DFT results

WC predicts that V6MoFe (Pm-3) has a density of states within about 0.4 eV of the Fermi level of 1.119 states/eV per atom.
r2SCAN+SOC gives Hf2HgN (P6_3/mmc) a density of states within about 0.4 eV of the Fermi level of 0.326 states/eV per atom.